Simulation summary

compound	system	theory	remark	result
monoclinic ZrO2(-111), hydroxylated (4.5 bridging OH per nm²)	reaction C4H10O3P* + H2O → BuPO3H2 + OH* at a full inhibitor layer of butylphosphonic acid (bound by BuPO3H2 + OH* → PC4H10O3* + H2O; 4.5 per nm²), 10 Pa gas pressure, 1.33 nm² cell	transition-state theory on optB88-vdW//r2SCAN+rVV10	r2SCAN+rVV10 missed its lab check on layers' densities and losses; other bonds change too; the reference surface relaxed to a lower form	Arrhenius-form activation energy for release of the gaseous product from the surface at 250 °C 1.58 eV; common logarithm of k_des in s⁻¹ for the volatile product at 250 °C 5.6
a-Si3N4 with an areal density of 4.3 per nm² for NH2 and 4.3 per nm² for NH	reaction Ru(tmm)(CO)3 → Ru(tmm)(CO)2* + CO (Ru(tmm)(CO)3 = tricarbonyl(trimethylenemethane)ruthenium) at a full inhibitor layer of hexafluoroacetylacetone (enol) (bound by Hhfac + NH2* → C5HO2F6* + NH3; 1.7 per nm²), less one molecule per cell,, 10 Pa gas pressure, 1.16 nm² cell	transition-state theory on ωB97M-V//r2SCAN+rVV10	not checked against measurements; its edge-sharing tetrahedra may be unusually reactive; one patch of a glass that a learned potential made; the slab has a lower form; with estimated vibrations	Arrhenius-form activation energy for release of the gaseous product from the surface at 250 °C 0.16 eV; common logarithm of k_des in s⁻¹ for the volatile product at 250 °C 12.7
amorphous SiO2 with 4.1 OH per nm², carrying the product of O-H* + Mo(C6H6)2 → O-Mo(C6H6)(C6H6·H)*	reaction Mo(C6H6)(C6H6·H)* + H2 → MoH(C6H6)(C6H6·H)* + H* (with that H on an atom that held the fragment, and then MoC12H14 leaves to the gas), 10 Pa gas pressure, 1.45 nm² cell	transition-state theory on rev-vdW-DF2//r2SCAN+rVV10	not checked against measurements; one patch of a glass that a learned potential made; the precursor's own reaction is doubtful; the slab has a lower form; with estimated vibrations	Arrhenius-form activation energy for release of the gaseous product from the surface at 250 °C 1.19 eV; common logarithm of k_des in s⁻¹ for the volatile product at 250 °C 7.8
amorphous Ta2O5 with 4.7 OH/nm²	reaction O-H* + SiMe2(NMe2)2 → O-SiMe2(NMe2)* + HNMe2 (SiMe2(NMe2)2 = bis(dimethylamino)dimethylsilane), 10 Pa gas pressure, 1.27 nm² cell	transition-state theory on rev-vdW-DF2//r2SCAN+rVV10	not checked against measurements; one patch of a glass that a learned potential made; the slab has a lower form; with estimated vibrations	Arrhenius-form activation energy for release of the gaseous product from the surface at 250 °C 0.47 eV; common logarithm of k_des in s⁻¹ for the volatile product at 250 °C 10.6
amorphous HfO2 with 6.7 OH/nm²	reaction [C4H10O3P]* + Ru(tmm)(CO)3 → [C4H10O3P]Ru(tmm)(CO)2* + CO (Ru(tmm)(CO)3 = tricarbonyl(trimethylenemethane)ruthenium) at a full inhibitor layer of butylphosphonic acid (bound by BuPO3H2 + OH* → PC4H10O3* + H2O; 3.3 per nm²), less one molecule per cell,, 10 Pa gas pressure, 1.19 nm² cell	transition-state theory on r2SCAN+rVV10	not checked against measurements; one patch of a glass that a learned potential made; the separated products may be too high; with estimated vibrations	Arrhenius-form activation energy for release of the gaseous product from the surface at 250 °C 0.10 eV; log10 of the frequency factor for desorption of the gaseous product in s⁻¹ at 250 °C 13.9; common logarithm of k_des in s⁻¹ for the volatile product at 250 °C 12.9
bare Cu(111) slab	reaction [C4H9O3P]H* + Hf(NEtMe)4 → [C4H9O3P]Hf(NEtMe)3* + HNEtMe (Hf(NEtMe)4 = tetrakis(ethylmethylamido)hafnium) at a full inhibitor layer of butylphosphonic acid (bound by BuPO3H2 → PC4H10O3* + ½ H2; 5.4 per nm²), less one molecule per cell,, 10 Pa gas pressure, 1.48 nm² cell	transition-state theory on r2SCAN+rVV10	not checked against measurements; a chelated product may be lower; a product has no bond to the surface, and might desorb; the reference layer relaxed to a lower form; the separated products may be too high; with estimated vibrations	Arrhenius-form activation energy for release of the gaseous product from the surface at 250 °C 0.91 eV; log10 of the frequency factor for desorption of the gaseous product in s⁻¹ at 250 °C 15.0; common logarithm of k_des in s⁻¹ for the volatile product at 250 °C 6.2
amorphous Al2O3 with 7.2 OH/nm²	reaction O-H* + AlMe2(OiPr) → O-AlMe2* + iPrOH (AlMe2(OiPr) = isopropoxodimethylaluminium) at a full inhibitor layer of (dimethylamino)trimethylsilane (bound by SiMe3(NMe2) + H* → SiC3H9* + C2H7N; 2.7 per nm²), less one molecule per cell,, 10 Pa gas pressure, 1.11 nm² cell	transition-state theory on rev-vdW-DF2//r2SCAN+rVV10	not checked against measurements; one patch of a glass that a learned potential made; the slab has a lower form; with estimated vibrations	Arrhenius-form activation energy for release of the gaseous product from the surface at 250 °C 0.59 eV; common logarithm of k_des in s⁻¹ for the volatile product at 250 °C 12.3; log10 of the reaction probability per impingement at T = 250 °C 0.0
OH-terminated a-MoO3 (4.1 OH/nm²) as a model for molybdenum native oxide	reaction O-H* + HfI4 → O-HfI3* + HI, 10 Pa gas pressure, 1.46 nm² cell	transition-state theory on HSE06-D3(BJ)//r2SCAN+rVV10	not checked against measurements; a structure isn't fully relaxed; one patch of a glass that a learned potential made	Arrhenius-form activation energy for release of the gaseous product from the surface at 250 °C 0.59 eV; common logarithm of k_des in s⁻¹ for the volatile product at 250 °C 9.5